formula & space group & functional & atomic volume [Å^3/atom] \\
\hline
ZnAl2GeN4 & I-42m & r2SCAN+rVV10 & 10.8 \\
Mg7H12F2 & C2/m & hybrid DFT (HSE06) & 15.3 \\